Calculated properties

otherwise clean AlAs(110), reaction Ga(C2H5)2* → GaC2H5* + H* + C2H4(g) (β-hydride elimination; the group's β H atom goes to a surface Al atom that is three or more bonds from its site) at two bonded surface atoms (Al-H and As-Ga(C2H5)2), 1.36 nm² cell | rev-vdW-DF2//r²SCAN+rVV10 (remark: not checked against measurements) | reaction energy with products at infinite separation: 1.18 eV | reaction energy to the adsorbed products, before desorption: 0.66 eV | energy cost of desorbing the gaseous product from the surface: 0.52 eV
H interstitial near the interface between Al₂O₃ and In-terminated InAs(001), 2.1 Å into the InAs from interface 2, the lower cation-terminated (001) face of InAs against Al2O3, bonded to 1 As at charge +1, bonded to 1 In at charge -1 | r2SCAN meta-GGA (remark: one site in one model; includes a wider rearrangement of the stack; not converged with the cell's size; a charge may be bound only by the small cell; the same calculation in HSE06 missed its lab check) | U_eff (q = 0): -0.47 eV
low-density a-InGaZnO₄ (ρ = 4.75 g/cm³), O atom (neighbours Zn at 2.08 Å (which has 4 O), In at 2.08 Å (5 O), In at 2.12 Å (4 O), Ga at 2.12 Å (5 O)), defect-free, quenched sample 6, 1 eV broadening, energy scale calibrated to ZnO's measured peak | r²SCAN with a full core hole (remark: not checked against measurements; a learned potential made the glass) | σ_peak (O K-edge absorption, 1st of 4 peaks): 0.88 Mb | O K-edge XANES peak height (absolute cross section, 2nd of 4 peaks): 0.79 Mb | peak absorption cross section σ_peak at the oxygen K edge (3rd peak out of 4): 0.46 Mb | O K-edge XAS peak cross-section (peak 4 of 4): 0.37 Mb
alpha-cristobalite SiO₂ (101) surface carrying 4.9 × 10¹⁴ single silanols/cm², band of the bend of OH bonded to Si and Zn (one mode per cell) at the reacting site before the step Zn-O-H* + HfCl4 → Zn-O-HfCl3* + HCl (earlier: ZnMe2 binds at O-H and loses Me as CH4, then H2O replaces the grafted group's Me with OH, releasing CH4), 1.6 nm² cell | DFT (PBEsol) (remark: such values missed their lab check in r2SCAN+rVV10) | harmonic wavenumber: 996 cm-1
hydroxylated β-Ga2O3(010), with 5.8 terminal OH and 5.8 bridging OH per nm², band of the Ga-O stretch of OH bonded to Ga (mixed with the antisymmetric Ga-O stretch of OH bonded to two Ga; the 3rd highest in wavenumber of 3 such; 2 modes per cell), 1.4 nm² cell | r²SCAN+rVV10 (remark: not checked against measurements; noisy force constants) | IR intensity per cell with the field normal to the surface: 8.7 km/mol
(benzene)(1,3-cyclohexadiene)ruthenium adsorbed on bare Cu2O(111), coverage 0.81 per nm², intact | HSE06-D3//r²SCAN+rVV10 (remark: not checked against measurements; partly dissociated, with a bond stretched by over 18%; the surface is metastable, as it has a lower form) | adsorption energy (negative if bound): -2.04 eV
heavily doped GaSb (F-43m) with 1.56% substitution of Ga by C ([C] = 2.7×10²⁰ cm⁻³), periodic array of neutral dopants, at the undoped r2SCAN+rVV10 lattice, no spin-orbit coupling | LAK on r²SCAN geometries (remark: not checked against measurements; the conduction band edge is ill-defined) | shift of the lowest split CBM level upon doping: -0.805 eV | unfolded spectral weight of the lowest component of the split conduction band minimum: 18 % | doping-induced shift of the second-lowest level of the split conduction band edge: 0.060 eV | spectral weight of the second-lowest level of the split conduction band edge: 68 % | energy shift upon doping of the third-lowest level of the split conduction band minimum: 0.288 eV | spectral weight of the third-lowest level into which the conduction band edge splits: 10 %
monoclinic HfO2 (space group P21/c), S on O's site next to Ta on Hf's site, charge -1, spin 1, on the O site with 3 Hf at a mean 2.08 Å, about C1 symmetry, nucleus: Hf with 6 O at 2.04 to 2.34 Å and 1 S at 2.37 Å, 4.41 Å from the atom with the most spin | r²SCAN on HSE06 geometries | atomic spin population (Voronoi partitioning): 0.030 electrons
Zn on Ga's site with added H near the interface of Al2O3 on cation-terminated In0.5Ga0.5As(001), 3.4 Å into the In0.5Ga0.5As from interface 1, the upper cation-terminated (001) face of In0.5Ga0.5As against Al2O3 | HSE06 hybrid DFT (remark: one site in one model) | net spin magnetic moment in charge state 0: 0.00 μB
HI adsorbed on (111)-oriented iridium after prior adsorption of 1.9 C₅H₅ groups per nm², 1.61 nm² cell | r²SCAN+rVV10//rev-vdW-DF2 (remark: the same calculation in rev-vdW-DF2 missed its lab check on clean surfaces; the layer rearranges into a lower form than its reference; an adsorbed state may be short-lived; the clean surface was searched harder than the layer; the clean surface's cell may differ in width; it binds differently on the clean surface) | change in adsorbate binding energy from the clean surface (positive = weakened, negative = strengthened): 0.31 eV
silicon (Si) (space group Fd3̄m), He interstitial at the perfect screw dislocation, Burgers vector 1/2⟨110⟩, line along ⟨110⟩, core structure: glide set, reconstructed with a double period, one defect per 15.4 Å of line | HSE06 on r²SCAN geometries (remark: the same calculation in r2SCAN missed its lab check; the clean core has a lower form, which was corrected for) | binding energy to the dislocation (positive = attractive) at a Fermi level 0.22 eV above the VBM: 0.61 eV | binding energy to the dislocation (positive = attractive) at a Fermi level 0.95 eV above the VBM: 0.61 eV
gallium nitride (GaN), technetium on the gallium site, charge +1, spin 1/2, about Cs symmetry | r²SCAN on HSE06 geometries | total net spin on gallium atoms: 0.07 electrons | total net spin on nitrogen atoms: 0.17 electrons | total net spin on technetium atoms: 0.76 electrons